Computed values

Q: What does optB88-vdW//rev-vdW-DF2 give for CCCHCHO* → CHCHCC* + O* on Rh(100) (remark: not checked against measurements)?
A: The surface reaction energy ΔE, each adsorbate in its own cell is -0.12 eV.

Q: What does ωB97X-D3(BJ) give for the RuOF<sub>4</sub> + HF → Ru(OH)F<sub>5</sub> addition transition state in the gas phase (singlet reaction channel) (remark: spin-contaminated)?
A: The magnitude of the imaginary wavenumber is 1211 cm^-1, the sum of Hirshfeld charges on the atoms of the first reactant is 0.04 e and the magnitude of the fragment spin population of reactant 1 is 0.02.

Q: What does PBEsol ΔSCF on r2SCAN+rVV10 geometries give for a surface Ti atom (bonded to 5 N, and to O of the adsorbate; 0.3 Å above the adsorbate-free surface's top heavy atom) beside intact adsorbed MoOCl4 on bare TiN(100) (coverage 0.86 per nm²) (remark: its lab check passed, but had no case like this; partly dissociated, with a bond stretched by over 18%; may be in another magnetic state; its calibration, in a metal, may not carry over)?
A: The Ti 2p3/2 binding energy (referenced to the Fermi level, calibrated to one measured line) is 455.10 eV.

Q: What does r2SCAN+rVV10 give for the ligand transfer F* + AlCl2(CH3) → Cl* + AlFCl(CH3), which hands Cl to a top Li atom (originally bonded to 5 F) on LiF(100) (1.18 nm² cell) (remark: this method missed its lab check on barriers; a higher saddle may lie on the way; a lower path may exist)?
A: The ΔE‡ relative to the adsorbed state is 0.97 eV, the TS energy relative to separated reactants is -0.70 eV, the transition-state energy relative to the adsorbed products is 0.94 eV and the overall barrier height with desorption, max(E<sub>j</sub> − E<sub>i</sub>) for state j after state i is 1.72 eV.

Task: estimate the ωB97M-V/SMD//B3LYP-D4 result for hydrolysis of the Ge–Se bond in the GeSe cluster model GeH<sub>2</sub>(OH)-SeGeH<sub>3</sub> by H2O in aqueous solution (+3 explicit H2O, pure H2O, direct, no adduct) (remark: this method missed its lab check).
Answer: Gibbs free energy of activation ΔG‡ at 25 °C for the greatest climb from the reactants or any previously reached minimum 74.2 kJ/mol and decadic logarithm of the Eyring–Polanyi rate per bond in s⁻¹ at 25 °C in neat water -0.2

Q: What does rev-vdW-DF2 give for atomic H coadsorbed with a pre-existing Co adlayer (5.4 atoms nm⁻²) on Si-terminated CoSi<sub>2</sub>(111) (surface cell area 1.12 nm²)?
A: The adsorbate net charge from Bader charge analysis is -0.36 e, the change in surface work function after adsorption is -0.04 eV and the upper end of the adsorbate's harmonic vibrational spectrum is 1601 cm^-1.

Task: estimate the RPBE ΔSCF on r2SCAN+rVV10 geometries result for a Cl atom (bonded to Ta, and to Ti of the surface; one of 4 alike) of intact adsorbed TaCl5 on bare (001) surface of C54-TiSi<sub>2</sub> (adsorption density 0.64 nm⁻²) (remark: not checked against measurements; the thin slab distorts; the surface is metastable, as it has a lower form; at best metastable, as a reacted form is lower).
Answer: ΔE<sub>B</sub>(Cl 2p3/2) + Φ(adsorbate-free surface), relative to the average over 5 Cl bonded to Ta in gaseous TaCl<sub>5</sub> -3.56 eV

Q: What does RPBE on r2SCAN+rVV10 geometries give for ferroelectric orthorhombic (Pca2_1) Hf<sub>0.5</sub>Zr<sub>0.5</sub>O<sub>2</sub>(111) sandwiched between short-circuited Rh(111) electrodes (6 cation planes thick, ordered alloy, fcc Rh strained to fit the film, abrupt single-domain model, polarization counted from cubic fluorite, with 1 O added for each outermost cation at its top interface, polarized away from the top interface) (remark: the same calculation in HSE06 missed its lab check)?
A: The n-type SBH (polarization away from the interface) is 2.50 eV, the Φ<sub>n</sub> (P pointing toward the interface) is 1.95 eV, the Φ<sub>p</sub> (P pointing away from the interface) is 1.56 eV and the hole Schottky barrier height with polarization pointing toward the interface is 2.12 eV.

Q: What does DD-PBE0 + transition-state theory with r2SCAN prefactors give for H interstitial in 1:3:2 (In:Ga:Zn) amorphous In-Ga-Zn oxide (sample #1, 168 atoms) (remark: a learned potential made the glass; the activation energy is too high, to judge by measurements)?
A: The log10 of the diffusion pre-exponential factor D<sub>0</sub> in cm²/s, charge state +1, 100 to 400 °C is -1.3.

Task: estimate the PBEsol ΔSCF on r2SCAN geometries result for N on O's site next to Si on La's site in hexagonal La2O3 [P-3m1] (charge -2, on the O site with 6 La at 2.73 Å, atom: Si with 2 O at 1.76 Å, 1 N at 1.81 Å and 4 La at 3.20 to 3.25 Å, part of the defect) (remark: such values missed their lab check; the frozen core may make Si's shifts 10 to 20% too large).
Answer: Si 2p XPS chemical shift vs. Si on the La site (q = +1) -2.12 eV

Task: estimate the RPBE result for a single tungsten adatom at an A-type step, with its square microfacet, on Ir(111) (remark: the same calculation in r2SCAN+rVV10 missed its lab check on metal adatoms).
Answer: ΔE<sub>ads</sub> at the bottom of the step, from the free atom (negative for exothermic adsorption) -7.657 eV

Task: estimate the r2SCAN result for Pd on Zr's site in monoclinic ZrO2 [P21/c] (net spin 0 μB at charge 0 and 1 μB at charge -1) (remark: such barriers missed their lab check, and real ones can be far lower).
Answer: E<sub>b</sub> (Marcus), electron capture, q = 0 0.42 eV

Task: estimate the r2SCAN molecular dynamics result for the recoil ejection of HCl from the surface of rearranged amorphous Al<sub>2</sub>O<sub>3</sub> with OH, then modified by adding 7.2 HCl per nm² (single trajectory, 0.3336 eV kick to the whole HCl along the outward normal, not covalently bound, Cl topmost, 1.11 nm² surface cell at 0 K) (remark: may be off, as the trajectory didn't conserve energy well; a learned potential made the glass).
Answer: potential energy change at 40.3 fs 0.05 eV, potential energy change at 83.8 fs 0.12 eV, potential energy change at 134.8 fs 0.13 eV, potential energy change at 191.8 fs 0.17 eV and potential energy change at 254.8 fs 0.18 eV

Q: What does r2SCAN molecular dynamics give for the recoil ejection of As from the surface of clean GaAs(110) surface (cell 1.35 nm², 0 K, highest As in the slab (3 As-Ga bonds to the surface) recoiling with 10.06 eV at 50° from the outward normal, azimuth random and open, single trajectory)?
A: The outward normal displacement of As at t = 139.68 fs is 3.50 Å and the outward normal displacement of As at t = 175.7 fs is 4.03 Å.

Q: What does PBEsol on r2SCAN geometries give for Cd<sub>Al</sub> in Ta<sub>2</sub>AlC [P6<sub>3</sub>/mmc] (remark: not checked against measurements)?
A: The Cd impurity formation energy, referenced to bulk Cd and bulk Al is 0.96 eV.

Q: What does HSE06 ΔSCF give for a Si atom (bonded to 3 O at 1.61 to 1.65 Å and 1 Si at 2.53 Å; 1.3 Å from the defect's centre; 5.6 Å into the amorphous SiO2 from the other interface) at an O vacancy (charge 0; 5.6 Å into the amorphous SiO2 from the interface) in a stack of Si(001) with an overlayer of SiO<sub>2</sub> (model 3) (remark: atoms' shifts narrowly missed their lab check; one small model of the interface; the frozen core made Si's shifts 12% too large in test molecules; includes this model's interface dipole)?
A: The binding-energy shift of the Si 2p photoemission line from its mean position in the defect-free Si interior is 3.71 eV.